r²SCAN predicts that hexagonal Co3Ga (No. 194) has a nearest neighbours (Co–Co) of 2.50 Å and a nearest neighbours (Co–Ga) of 2.52 Å.